First-principles data

DFT (r2SCAN) run on tetragonal CaCu2As2 (space group P4/nmm) finished: compression modulus = 88 GPa